compound; space group; system; theory; result
Al2Pt5Mg(100) slab; No. 139; 10.0 Å film; HSE12; DOS within ~0.2 eV of E_F 0.272 states/eV per atom
Ge9Si2C; P3m1; P substituting for Si (site 2 of 2), 1 in 6; HSE12; DOS within ~0.4 eV of E_F 0.100 states/eV per atom